DFT results

one N atom replacing one O atom in amorphous In-Zn oxide (In:Zn atomic ratio 1:1) (originally fourfold-coordinated O site, 1.95 Å to Zn, 2.07 Å to In, 2.08 Å to Zn, 2.14 Å to In) was studied in DD-PBE0 (remark: a learned potential made the glass; not checked against measurements, and a related check on crystals missed; a single hole may be bound too weakly; one site in one model), where its effective correlation energy U equals 0.04 eV.
Within HSE06 hybrid DFT, a Si vacancy near the interface of SiO2 on the polar faces of 4H-SiC (5.8 Å into the 4H-SiC from interface 1, the Si face, (0001), of 4H-SiC against SiO2, at a site bonded to 4 C) (remark: one site in one model; the defect moves or rebonds away from this site; this method missed its lab check) is found to have an effective correlation energy U (charge +1) of 0.63 eV, an effective correlation energy U (charge 0) of 0.49 eV and an effective correlation energy U (charge -1) of -0.14 eV.